Formula & Space group & Case & Theory & Result & lab value \\
\hline
CrS (chromous sulfide) & P6$_3$/mmc, no. 194 & at the lattice parameters of CrSe & DFT-r2SCAN & net magnetization 2.00 μB per atom & - \\
Hf4Ru5Zn & P4/mmm & - & DFT-PBEsol & min. optical phonon freq. at Γ (imag. as negative) 50.27 cm-1 & - \\
simple cubic elemental silicon & - & initialized in the R$\bar{3}$m phase & DFT (LDA) & computed band-gap energy 0.00 eV & Si (crystalline, Fd-3m): band gap 1.1 eV \\
Ca$_2$CuF$_8$ & C2/m, no. 12 & - & SevenNet-l3i5 (machine-learned potential) & incompressibility 63 GPa & - \\